crystal & symmetry & system & functional & high-frequency relative permittivity & experimental value \\
\hline
gamma-cuprous bromide & #216 & - & HSE06+D3 & 4.30 & electronic permittivity = 4.08 (square of refractive index) \\
tetragonal yttrium orthovanadate & #141 & - & PBE+U & 4.20 & - \\
monoclinic BaGa2Si2O8 & #15 & cell and ions relaxed in r2SCAN+rVV10 & DFT (r2SCAN) & 2.71 & - \\
tetragonal potassium periodate & #88 & - & DFT (PBE) & 2.65 & - \\
wurtzite beryllia & - & - & DFT (LDA) & 3.10 & electronic permittivity = 2.95 (square of refractive index) \\
γ-silver(I) iodide & - & - & r2SCAN+D3 & 4.70 & electronic permittivity = 4.9 (zincblende) \\
KF & Fm-3m & - & HSEsol & 1.91 & electronic permittivity = 1.85 \\
brown phase BaNd2CuO5 & - & - & hybrid DFT (HSE06) & 4.44 & - \\